DFT results

* K3Cu8Te2S4 (#12), anion: S: r2SCAN+rVV10 ΔE_hydrolysis (to H2S) 0.38 eV per H₂O
* copper thiochromite (CuCr2S4) (#227), anion: S: DFT-r2SCAN ΔE_hydrolysis (to H2S) -0.08 eV per H₂O
* NaLiAs2S4 (#1), anion: S: r2SCAN+rVV10 ΔE_hydrolysis (to H2S) 0.02 eV per H₂O